{"compound": "Rb2O(111) [Fm-3m]/Na2HgO2(110) [I4/mmm] heterojunction, fit 4", "method": "r²SCAN+rVV10 with HSE06 band edges", "valence-band offset (film minus the substrate) [eV]": 2.13, "conduction-band offset (film minus the substrate) [eV]": 2.09}
{"compound": "CaO(100) [Fm-3m]/Zr3GeO8(001) [I-42m] heterojunction", "method": "r²SCAN+rVV10 with HSE06 band edges", "valence-band offset (film minus the substrate) [eV]": 0.771, "conduction-band offset (film minus the substrate) [eV]": 0.368}
{"compound": "F-43m GaSb(110) on Immm Rb2PtS2(001)", "method": "r²SCAN+rVV10 with HSE06 band edges", "valence-band offset (film minus the substrate) [eV]": -0.0932, "conduction-band offset (film minus the substrate) [eV]": -1.89}
{"compound": "CeO2(110) [Fm-3m]/CuGaSe2(110) [I-42d] heterojunction", "method": "r²SCAN+rVV10 with HSE06 band edges", "valence-band offset (film minus the substrate) [eV]": -2.24, "conduction-band offset (film minus the substrate) [eV]": -0.122}